DFT results

Compound; Case; Method; Remark; Energy gained by binding 2 separate interstitial F atoms from 3.8 Å into a-SiO₂ (positive if bound), EF at the top of the a-InGaZnO₄ valence band [eV]
complex of one oxygen vacancy and 2 fluorine atoms near the a-SiO₂/a-InGaZnO₄ interface; 5.6 angstroms inside the SiO₂ (amorphous) from interface 1; r2SCAN meta-GGA; "one site in one model; includes a wider rearrangement of the stack; not checked against measurements"; 2.94